crystal & symmetry & method & cell volume per atom [Å³ per atom] \\
\hline
FeCoNi & Pnma & EAM (force field) & 11 \\